DFT results

Q: What does GW (G₀W₀@r2SCAN) give for PbZnF₆ (space group R3̄)?
A: The theoretical band-gap energy is 5.15 eV.

Q: What does rVV10 give for MgSb2F8 (space group C2/m)?
A: The electron effective mass m* is 1.17 m_e.

Task: estimate the DFT (PBEsol) result for InYTe₂ (space group Amm2).
Answer: bulk modulus 56 GPa

Q: What does HSE06 hybrid DFT give for Al₃WHf₂ (space group R3̄m) (remark: without LO-TO splitting)?
A: The maximum zone-center phonon frequency (no LO-TO splitting) is 488 1/cm.

Q: What does TASK give for LuAuOS (space group Cmme) (remark: doubtful)?
A: The hole effective mass (harmonic mean over directions) is 0.316 m_e.

Task: estimate the DFT-LDA result for 1:2 ordered perovskite Ta₂MgBa₃O₉.
Answer: theoretical minimum direct band gap 3.506 eV

Task: estimate the r2SCAN meta-GGA result for ZnCs₂F₅ (space group P4/mmm).
Answer: atomic volume 21.3 Å³/atom

Task: estimate the r2SCAN meta-GGA result for GaB₃As₃P (space group P3m1).
Answer: average DOS within approximately ±0.2 eV of the Fermi level 0.098 states/eV per atom

Task: estimate the EAM (force field) result for NiCoFe₃ (space group Cmcm) (remark: doubtful: it relaxed to a cell whose proportions differ from the given one's by over 8%).
Answer: polycrystalline shear modulus in the Voigt-Reuss-Hill approximation 59.88 GPa, aggregate Young's modulus Y (VRH) 160.1 GPa, max. Γ phonon freq. (computed cell) 320.2 1/cm, energy of mixing ΔE_mix (reference states: Fe₃Co₂ and Fe₃Ni₂, both in space group Fmmm) -15.84 meV/atom, Hill-averaged Poisson ratio 0.337 and longitudinal sound speed in the polycrystalline material 5.435 km/s

Q: What does HSE06+D3(BJ) give for Pt₃TeS₃Se₂ (space group Cm)?
A: The formation enthalpy is -0.48 eV per atom.

Task: estimate the r2SCAN+D3(BJ) result for ZnPS3 (space group C2/m).
Answer: atomic volume 19.7 Å³/atom

Q: What does rev-vdW-DF2 give for Pt₂HfLaGe₂ (space group P3̄m1)?
A: The average DOS within approximately ±0.2 eV of the Fermi level is 0.481 states/eV per atom.

Q: What does DFT (PBEsol) give for CaB₂SiO₆ (space group R3̄) (under biaxial strain of +1% in the (112̄0) plane) (remark: without LO-TO splitting)?
A: The maximum zone-center phonon frequency (no LO-TO splitting) is 1243 1/cm.

Q: What does MGGAC give for LuKSe₂ (space group P3̄m1) (under biaxial strain of -1% in the (101̄0) plane)?
A: The theoretical minimum direct band gap is 3.385 eV.

Task: estimate the DFT (PBEsol) result for TaLaPb₂O₆ (space group R3̄).
Answer: atomic volume 15.3 Å³/atom

Q: What does OFR2 give for Cu₃AuNi₂ (space group P4/mmm)?
A: The atomic volume is 11.9 Å³/atom.

Q: What does r2SCAN meta-GGA give for CuSn (space group P6/mmm) (remark: without LO-TO splitting)?
A: The maximum zone-center phonon frequency (no LO-TO splitting) is 193 1/cm.

Q: What does DFT (PBEsol) give for CoPd5 (space group P-62m)?
A: The average DOS within approximately ±0.2 eV of the Fermi level is 1.383 states/eV per atom, the spin polarization around the Fermi energy is -71.55 %, the polycrystalline shear modulus in the Voigt-Reuss-Hill approximation is 59.70 GPa, the aggregate Young's modulus Y (VRH) is 163.2 GPa, the c11 is 305.1 GPa and the c12 is 161.6 GPa.

Task: estimate the optB88-vdW result for RhMnTiSi (space group F4̄3m).
Answer: Hill-averaged Poisson ratio 0.291, longitudinal sound speed in the polycrystalline material 6.923 km/s, vt (polycrystal) 3.757 km/s and Debye temperature from elastic constants 533.6 K

Q: What does DFT (PBEsol) give for AlGeSb (space group P3̄m1)?
A: The average DOS within approximately ±0.2 eV of the Fermi level is 0.078 states/eV per atom, the polycrystalline shear modulus in the Voigt-Reuss-Hill approximation is 28.36 GPa, the aggregate Young's modulus Y (VRH) is 72.36 GPa, the c11 is 92.33 GPa, the c12 is 32.20 GPa and the c13 is 32.29 GPa.

Q: What does CHGNet 0.3.0 (machine-learned potential) give for AlVCdO₄ (space group Imma)?
A: The bulk modulus is 139 GPa.

Task: estimate the mBEEF result for ScB₃N₄ (space group P4̄m2).
Answer: formation enthalpy -0.90 eV per atom

Task: estimate the DFT (PBEsol) result for Mg₄CdSSe₄ (space group I4̄m2).
Answer: lowest optical phonon frequency at Γ (imaginary shown as negative) 40.88 1/cm, ε∞ (isotropic average) 5.094, zero-frequency electronic refractive index (directional average) 2.257 and optical birefringence (extraordinary minus ordinary) -0.018

Task: estimate the HSE06 hybrid DFT result for Ag₂KPO₃S (space group Cm) (in the unit cell of KNa₂PO₃S).
Answer: theoretical minimum direct band gap 3.590 eV